Simulation summary

We ran HISS on V_O near the SiO2/4H-SiC interface, polar (0001) and (000-1) faces (3.5 Å into the amorphous SiO2 from interface 1, the Si face, (0001), of 4H-SiC against SiO2, total charge +1, reaction: Si-H-Si → Si-Si + H on a nearby anion) (remark: one path at one site in one model; not checked against measurements) and found that its ΔE‡ (forward) is 2.82 eV.
When an O vacancy near the interface of SiO2 on the polar faces of Al0.25Ga0.75N (1.1 Å into the amorphous SiO2 from interface 2, the N face, (000-1), of Al0.25Ga0.75N against SiO2, total charge +1, reaction: Si-H-Si → Si-Si + H on a nearby anion) is calculated with r²SCAN (remark: one path at one site in one model; not checked against measurements), the ΔE‡ (forward) is 2.75 eV, the activation energy of the reverse reaction is 1.50 eV and the energy difference between final and initial states, E_f − Ei is 1.25 eV.